Computed values

[r2SCAN meta-GGA] Nb6GeC3 [P21/m]: mean ε2 of the transitions between bands from 800 to 2500 nm = 44.3, mean absorption of a small sphere in water from 700 to 1350 nm = 4.4 μm² per μm³, mean absorption of a small sphere in water from 400 to 700 nm = 13.1 μm² per μm³
[r2SCAN+rVV10] KLaS2 [R-3m, #166], (0001) surface: surface energy = 0.6 J/m2
[r2SCAN+rVV10] Nb2Mn3Al [P63/mmc]: formation energy = -0.2 eV/atom
[r2SCAN+rVV10] ordered GeSe0.5S0.5 [P-1, #2]: lattice thermal conductivity in its best direction at 300 K by the Boltzmann equation in r2SCAN = 6.84 W/(m K)